Simulation summary

Compound	Space group	Theory	Result
RbTaS3	Cmc2_1	r²SCAN	ρ 4.11 g/cm^3; E_coh 4.83 eV atom⁻¹
Ba2BiNiO6	Fm-3m	r2SCAN+U	ρ 7.65 g/cm^3; E_hull (compound itself excluded from the hull) 67 meV/atom; density of states at the Fermi level 0.18 per eV per atom
Mg2Ru5Sn2Sb	C2/m	r²SCAN	ρ 9.67 g/cm^3; E_hull (compound itself excluded from the hull) 32 meV/atom; E_coh 4.57 eV atom⁻¹; density of states at the Fermi level 0.52 per eV per atom
ordered K0.5Na0.5CdBi	Amm2	r²SCAN	ρ 5.80 g/cm^3; E_hull (compound itself excluded from the hull) 48 meV/atom; E_coh 1.78 eV atom⁻¹; density of states at the Fermi level 0.021 per eV per atom